First-principles data

HSE06-D3(BJ)//r²SCAN+rVV10 predicts that the ligand transfer F* + AlCl2(CH3) → Cl* + AlFCl(CH3), which hands Cl to a top Li atom (originally bonded to 5 F) on LiF(100) (1.18 nm² cell) (remark: not checked against measurements) has a binding energy of the reactant on the surface before reaction (negative if bound) of -1.89 eV, an overall reaction energy, separated reactants to separated products of -0.07 eV, an energy of reaction from the isolated reactants to the adsorbed products, without desorption of -1.90 eV and a desorption energy of the product molecule of 1.83 eV.

TASK on r²SCAN geometries predicts that In2O3 (Ia-3) at a substitutional Pb doping level of 1.9×10²¹/cm³ (6.25% of In positions) (ordered array of neutral impurities, 6 nearest-neighbor O, pure host's r2SCAN lattice, local symmetry 2, spin-orbit coupling neglected) (remark: not checked against measurements; another form is close in energy, and other methods may prefer it; its carriers are neither clearly free nor bound) has a magnetic moment per dopant atom of 0.78 μ_B, a Pb magnetic moment of 0.27 μ_B and a spin moment on the atoms adjacent to Pb of 0.46 μ_B.

r2SCAN gives a Ga atom (bonded to 4 O; 3.53 Å from the defect) at interstitial H (charge +1; as a hydroxyl; nearest metals Ga at 2.4 Å, Zn at 2.6 Å, Ga at 2.7 Å, Ga at 3.3 Å and In at 3.4 Å) in a-In–Ga–Zn–O with cation ratio In:Ga:Zn = 1:2:1 (remark: such values missed their lab check; a learned potential made the glass) a gallium-71 quadrupolar coupling C_Q of 12.6 MHz and a η_Q of 0.82.

PBEsol on r²SCAN geometries predicts that the recoil ejection of AlF from the surface of fluorinated α-Al2O3(0001), with 15.3 bridging F per nm², then modified (O replaced by 2 F: 0.7 per nm²) (collective outward-normal kick to AlF including bridging ligands, 2 Al-O, 3 Al-F and 1 F-Al surface bonds, Al 3.50 Å below the highest atom, 1.37 nm² cell, 0 K) (remark: not checked against measurements) has an energy cost of removing a neutral AlF group with both fragment and surface held rigid of 13.69 eV.

LAK on r²SCAN geometries gives an O atom (bonded to 1 In and 2 Ga; 2.55 Å from the defect) at interstitial H (charge -1; as H on metal; nearest metals Ga at 1.5 Å, Ga at 2.3 Å, Ga at 2.9 Å, Ga at 3.3 Å and In at 3.4 Å) in amorphous In-Ga oxide (In:Ga = 1:5) (remark: such values missed their lab check; a learned potential made the glass; usually not the lowest form at this charge) a NQCC C_Q for ¹⁷O of 4.62 MHz.

r2SCAN gives the aluminum-vacancy pair (Al(Zn)–V(Te)) in cubic zinc telluride (defect charge +1, Cs point symmetry) (remark: the structure may be metastable in r2SCAN) a defect bond length d_Al-Zn from a single-k-point calculation in the 64-site supercell of 2.607 Å and a net μ_spin of 0 μ_B.

LDA gives polar orthorhombic (Pca21) HfO2 with Ho on 12.5% of the cation sites and compensating vacancies on 3.12% of the O sites (stress-free, one quasi-random Hf28Ho4O62 cell, uniform polarization reversal through the tetragonal structure) (remark: the same calculation in r2SCAN+rVV10 missed its lab check; real films switch at far lower fields) a forward intrinsic coercive field (maximum-slope estimate from the switching path) of 7.9 MV/cm and an intrinsic switching field from the maximum slope of the energy path, backward of 5.4 MV/cm.

rev-vdW-DF2//r²SCAN+rVV10 predicts that the etch step (*O)SiF3 + HF(g) + NH3(g) → *OH + NH3(g) + SiF4(g) (HF breaking the last Si-O back bond, with NH3 as the proton's relay; once the site has reacted with 1 HF) on hydroxylated α-quartz SiO2(0001) surface with a geminal silanol density of 9.7 OH/nm² (1.44 nm² surface cell) (remark: not checked against measurements) has an overall reaction energy, separated reactants to separated products of -0.38 eV, an energy of reaction from the isolated reactants to the adsorbed products, without desorption of -1.35 eV and an energy change on desorption of both gaseous products of 0.97 eV.

rev-vdW-DF2 predicts that the surface step IrF* + H* → Ir* + HF* on the Ir(100) surface (remark: this method missed its lab check; the saddle is only one stage's, and another may be higher; DFT didn't follow the whole path; the top lies below the separated reactants or products) has a ΔE‡ from the separately adsorbed reactants of 1.44 eV.

ωB97M-V/C-PCM//B3LYP-D4 gives the aqueous oxidation of the Ge-Ge bond of GeH3-GeH3 (a cluster model of germanium) by peracetic acid with HF (3 further explicit waters, etchant at 1 mol/L, its parts already together, one-step oxidation) (remark: this method missed its lab check; the change with temperature is unreliable; B3LYP-D4 and ωB97M-V disagree, so the saddle may be misplaced; probably too high, as this functional overestimates saddles with a long O-O bond; ωB97M-V's barriers for Ge and SiGe are far above those from measured etch rates) a decadic logarithm of the Eyring–Polanyi rate per bond in s⁻¹ at 80 °C with the pre-formed etchant complex at 1 mol dm⁻³ of -13.8.

r2SCAN predicts that C on P's site next to O on P's site in zinc-blende InP (F-43m) (charge 0, Cs symmetry, local vibrational mode: the highest of 6, mainly a stretch of In-C) (remark: the structure may be metastable in r2SCAN) has a change in harmonic wavenumber when the defect's carbon-12 atom is replaced by carbon-13 of -21.2 cm^-1.

BEEF-vdW on rescaled rev-vdW-DF2 geometries gives inward hopping of N at the Ru (10-11) facet (N coverage 1.5 atoms/nm², from the most stable surface site to the most stable subsurface site up to 2.15 Å deep) (remark: the same calculation in rev-vdW-DF2 missed its lab check) an overall classical barrier height (ZPE excluded) of 2.13 eV.

r²SCAN molecular dynamics predicts that the recoil ejection of MoCl from the surface of Cl-modified Mo(110) (3.6 Cl nm⁻² added to the bare surface) (MoCl with its shared ligands kicked outward normal to the surface, its Mo bonded to 10 surface Mo atoms and its Cl atoms making 2 bonds to surface Mo, Mo 1.92 Å under the uppermost atom, 0.84 nm², 0 K, one run at 9.604 eV recoil) has a pull-back force on MoCl at 15.01 fs of 3.23 eV/Å, a pull-back force on MoCl at 30.72 fs of 3.51 eV/Å, a pull-back force on MoCl at 48.08 fs of 2.50 eV/Å, a pull-back force on MoCl at 64.49 fs of 2.29 eV/Å, a pull-back force on MoCl at 86.3 fs of 2.08 eV/Å and a pull-back force on MoCl at 113.36 fs of 1.75 eV/Å.

DD-PBE0 on HSE06 geometries predicts that a technetium dopant on a silicon site (Tc(Si)) in beta-silicon nitride (charge state +1, S = 1, approximately Cs symmetry) has a combined contribution of all nitrogen atoms to the net spin magnetisation of 0.52 electrons, a combined contribution of all silicon atoms to the net spin magnetisation of 0.09 electrons and a combined contribution of all technetium atoms to the net spin magnetisation of 1.39 electrons.

harmonic transition-state theory on RPBE//rev-vdW-DF2 predicts that the reaction ScCp2Cl* → ScCp2* + Cl* on Al/Sc-terminated Al3Sc(111) precovered with 3.4 CH3CH(CH2)CH3 per nm² (surface cell area 2.03 nm²) (remark: the barrier may be too high, as the path starts above the reactants' lowest state; may be too fast, as any rise to the separated fragments isn't counted; the reactant is unbound in this method, so this means little) has a log10 of the forward rate coefficient in s⁻¹ at 200 °C of -11.2, a log10 of the forward rate coefficient in s⁻¹ at 300 °C of -7.3 and a log10 of the forward rate coefficient in s⁻¹ at 400 °C of -4.6.

HISS + one-dimensional multiphonon theory with HSE06 coupling predicts that the aluminum-beryllium pair (Al(Ga)–Be(Ga)) in wurtzite gallium nitride (total magnetic moment 1 μB for q = 0 and 0 μB for q = -1) (remark: from an extrapolated curve; other routes probably dominate; such values missed their lab check badly, and real capture can be far faster) has a direct nonradiative multiphonon hole capture cross section at T = 300 K, initial charge state -1 of 5.5e-17 cm².

r2SCAN gives a Zn atom (with a share of the trapped electrons; neighbours O at 1.98, 2.01 and 2.16 Å; nearest metal Zn at 2.55 Å; 1.67 Å from the defect) at an O vacancy (charge 0; the missing O was bonded to 1 In, 1 Ga and 2 Zn; nearest metals Zn at 1.6 Å, Zn at 1.7 Å, In at 2.2 Å, Ga at 2.4 Å and Zn at 2.8 Å) in a-In–Ga–Zn–O with cation ratio In:Ga:Zn = 1:3:6 (remark: a learned potential made the glass) a change in s-orbital occupation in the atomic sphere relative to the same atom in the defect-free structure of 0.07.

HSE06 gives a gadolinium dopant on a barium site (Gd(Ba)) in rhombohedral barium titanate (#160) (chemical potentials referenced to the elemental phases) (remark: the guest's 4f shell is frozen; not checked against measurements) a formation energy with the Fermi level at midgap of -1.73 eV, an equilibrium charge state for a mid-gap Fermi level of 1 e and a ΔE_f(q = +1) with the Fermi energy at the VBM of -3.81 eV.

harmonic transition-state theory on rev-vdW-DF2 predicts that the reaction Sc(Me-amd)(Cp)* → Sc(Cp)* + Me-amd* on Sc/Si-terminated ScSi(010) (axes c < a < b) (Me-amd: N,N'-dimethylacetamidinate) (remark: this method missed its lab check on barriers) has a log10 of the forward rate coefficient in s⁻¹ at 200 °C of -8.2, a log10 of the forward rate coefficient in s⁻¹ at 300 °C of -4.5, a log10 of the forward rate coefficient in s⁻¹ at 400 °C of -1.8 and a log₁₀(k_−1/s⁻¹), reverse step, per site with θ = 1 for each reacting adsorbate, T = 300 °C of 7.0.

r²SCAN+rVV10 predicts that the band of the O-H stretch of OH bonded to Ga and Hf (one mode per cell) at the reacting site after the step O-H* + HfCl4 → O-HfCl3* + HCl on amorphous InGaZnO4 surface carrying 6.9 × 10¹⁴ OH/cm² (cell area 1.2 nm²) (remark: such values missed their lab check in r2SCAN+rVV10; one small patch, and a learned potential made the glass; the product may have lower forms) has an ω_harm of 3759 cm^-1, an anharmonic vibrational frequency in the Morse approximation of 3572 cm^-1 and a harmonic frequency with H replaced by D of 2736 cm^-1.

HSE06 gives S on N's site next to Zr on Al's site in wurtzite AlN (P63mc) (in its lowest form at each charge) (remark: not checked against measurements) a (0/-1) charge transition level above the VBM at -1.5% hydrostatic volume change of 5.552 eV, an ε(0/-1) − E_VBM at -2% biaxial (001) strain of 5.593 eV, a (0/-1) charge transition level above the VBM at -1% strain under uniaxial stress along [100], most favorable defect orientation of 5.540 eV and a (0/-1) charge transition level above the VBM at +1% strain under uniaxial stress along [100], most favorable defect orientation of 5.502 eV.

r²SCAN + T-matrix and Boltzmann transport predicts that interstitial H in AlSb (F-43m) (charge +1, no free-carrier scattering, 1e20 defects/cm³) (remark: this method missed its lab check on dopants that give free carriers; the defect's scattering is probably a little low; rough, as an atom is too loosely held to be harmonic) has a lattice thermal conductivity at 300 K with a boundary scattering length of 20 nm of 5.11 W m-1 K-1, a lattice thermal conductivity at 300 K with a boundary scattering length of 100 nm of 12.3 W m-1 K-1 and a lattice thermal conductivity at 300 K with a boundary scattering length of 1000 nm of 25.2 W m-1 K-1.

r²SCAN with half a core hole gives an O atom (neighbours Ga at 1.87 Å (which has 4 O), Ga at 1.93 Å (4 O), In at 2.13 Å (6 O); 1.46 Å from the defect) at an O vacancy (charge +2; the missing O was bonded to 1 In and 2 Ga; nearest metals Ga at 1.7 Å, In at 2.4 Å, Ga at 2.9 Å, Ga at 3.0 Å and In at 3.4 Å) in a-In–Ga–Zn–O with cation ratio In:Ga:Zn = 3:2:1 (broadened by 1 eV, energy scale aligned to the experimental peak of ZnO) (remark: such values missed their lab check; a learned potential made the glass; includes a lasting rearrangement of the glass) an oxygen K-edge photoabsorption onset (defined by σ reaching 0.25 Mb) of 532.23 eV, a centre of gravity of the oxygen K-edge X-ray absorption spectrum over 528–548 eV of 538.56 eV and an O K-edge NEXAFS peak energy (sole peak) of 534.9 eV.

r2SCAN predicts that an O atom (bonded to 1 In and 3 Ga; 3.86 Å from the defect) at interstitial H (charge +1; as a hydroxyl; nearest metals Ga at 2.2 Å, Ga at 2.4 Å, Ga at 2.7 Å, Ga at 2.7 Å and Ga at 2.8 Å) in amorphous In-Ga oxide (In:Ga = 1:2) (remark: such values missed their lab check; a learned potential made the glass; includes a lasting rearrangement of the glass) has a NQCC C_Q for ¹⁷O of -2.41 MHz and a η_Q of 0.28.